Simulation summary

compound; space group; functional; electron mobility at n = 10¹⁹ cm⁻³ and 900 K (AMSET) [cm² V⁻¹ s⁻¹]
PtI2; R-3; AMSET without the carriers' screening of phonons (r2SCAN's bands fitted to HSE06's, with spin-orbit coupling); 3